DFT results

## bare Mo(110), surface Mo atom (bonded to H and 10 Mo, and to 3 C of the adsorbate; 0.2 Å above the adsorbate-free surface's top heavy atom) beside reacted Mo(C6H6)2 (split into C12H11Mo (on Mo) and H (on Mo)), coverage 0.89 per nm²
r2SCAN+rVV10 results
remark: other products may be lower
bond length Mo-H: 1.86 Å
shortest bond length Mo-Mo: 2.68 Å
longest bond length Mo-Mo: 3.24 Å
shortest bond length Mo-C (to the adsorbate): 2.17 Å
longest bond length Mo-C (to the adsorbate): 2.52 Å